Cu4Sn7S16 (R-3m): calculated and measured properties

Density: measured: 4.697 g/cm³ (trigonal, single crystal, calculated from X-ray cell) | calculated: r2SCAN+rVV10 4.67 g/cm³
Band gap: measured: 0.8 eV (trigonal) | calculated: r2SCAN+rVV10 0.65 eV